hybrid DFT (HSE06) predicts that Al on Zr's site next to interstitial H in monoclinic ZrO2 (P21/c) (charge -1, spin 1/2, about C1 symmetry, nucleus: Zr with 7 O at 2.05 to 2.30 Å, 5.79 Å from the atom with the most spin) (remark: hardly checked against measurements for such a metal; this charge is never the stable one; the orbital term is left out, and may be large; the isotropic part lacks core polarization) has a ⁹¹Zr anisotropic hyperfine coupling constant b (A∥ = a + 2b) of 0.39 MHz.